crystal  space group  theory  n_o(589 nm)  refractive index along the c axis at 589 nm
Zr₃Ag₂OF₁₂  #166  r2SCAN shifted to the HSE06 gap  1.68  1.70